Computed values

Q: What does r2SCAN give for a NaSr7Ir4Nb4O24(10-11) slab (space group R3)?
A: The surface energy per unit area is 1.32 J/m².

Task: estimate the r2SCAN result for a Cu3Ti4Te8(20-21) slab (space group P-3m1).
Answer: surface energy per unit area 0.38 J/m²

Q: What does r2SCAN+rVV10 give for a Cs2Ir2P2Cl(001) slab (space group I4/mmm) (another termination)?
A: The surface energy per unit area is 0.83 J/m².

Task: estimate the r2SCAN+rVV10 result for an Al3SbAs2(312) slab (space group Imm2).
Answer: surface energy per unit area 0.88 J/m²

Task: estimate the r2SCAN+rVV10 result for a BeGeSb2(116) slab (space group I-42d).
Answer: surface energy per unit area 0.87 J/m²

Task: estimate the r2SCAN result for a Pd2GaSn3(102) slab (space group I-42d).
Answer: surface energy per unit area 0.71 J/m²

Task: estimate the r2SCAN+rVV10 result for a beryllium carbonate(11-20) slab (space group R-3).
Answer: surface energy per unit area 0.63 J/m²

Task: estimate the r2SCAN result for an ordered Ba2.5Sr0.5MgSi2O8(001) slab (space group P2) (another termination) (remark: may be polar).
Answer: surface energy per unit area 1.90 J/m²

Q: What does r2SCAN give for a Ni3Os2Al6(101) slab (space group Immm) (spin-paired calculation)?
A: The surface energy per unit area is 2.13 J/m².

Q: What does r2SCAN give for the (20-1) surface of CuHgSiPS2 (space group C2/m)?
A: The surface energy per unit area is 0.11 J/m².

Task: estimate the r2SCAN result for the (310) surface of Ti2OsIr2Ge2 (space group F-43m).
Answer: surface energy per unit area 2.51 J/m²

Task: estimate the r2SCAN result for an Y4Ge3(332) slab (space group I-43d).
Answer: surface energy per unit area 1.37 J/m²